Simulation summary

Co$_3$RuTa$_2$ [R$\bar{3}$m] | PET-OMat-S (machine-learned potential) | formation enthalpy: -0.19 eV atom⁻¹